Computed values

Mg6S4SeTe (P3m1, trigonal)
functional: PET-OMat-S (machine-learned potential)
G_H: 16.81 GPa
isotropic Young's modulus in the Voigt–Reuss–Hill (VRH) scheme: 45.12 GPa
elastic stiffness c11: 71.81 GPa
elastic stiffness c12: 38.22 GPa
elastic stiffness c13: 31.61 GPa
elastic stiffness c33: 80.89 GPa

HfSiC2 (P3m1, trigonal)
functional: SevenNet-l3i5 (machine-learned potential)
G_H: 35.59 GPa
isotropic Young's modulus in the Voigt–Reuss–Hill (VRH) scheme: 99.17 GPa
elastic stiffness c11: 257.6 GPa
elastic stiffness c12: 103.6 GPa
elastic stiffness c13: 87.28 GPa
elastic stiffness c33: 323.9 GPa

cubic Ba2BiTaO6 (Fm-3m)
functional: GGA-PBE
G_H: 51.52 GPa
isotropic Young's modulus in the Voigt–Reuss–Hill (VRH) scheme: 136.1 GPa
elastic stiffness c11: 250.1 GPa
elastic stiffness c12: 65.25 GPa
elastic stiffness c44: 34.09 GPa

Cd2In3GaO8 (R-3m)
functional: MACE-MPA-0 (machine-learned potential)
G_H: 46.41 GPa
isotropic Young's modulus in the Voigt–Reuss–Hill (VRH) scheme: 124.5 GPa
elastic stiffness c11: 210.0 GPa
elastic stiffness c12: 105.3 GPa
elastic stiffness c13: 86.22 GPa
elastic stiffness c33: 207.0 GPa